- triclinic BaFe$_2$(P$_2$O$_7$)$_2$ (No. 2): PBEsol+DMFT at 600 K share of the density of states projected onto magnetic ions at the poorer edge of that gap 48 %
- triclinic Na$_4$RuO$_4$ (No. 2), double counting: following, bands: r2scan, kelvin: 600: r²SCAN+DMFT at 600 K share of the density of states projected onto magnetic ions at the poorer edge of that gap 59 %
- triclinic CaRuO$_4$ (No. 2), double counting: following, bands: r2scan, kelvin: 600: r²SCAN+DMFT at 600 K share of the density of states projected onto magnetic ions at the poorer edge of that gap 45 %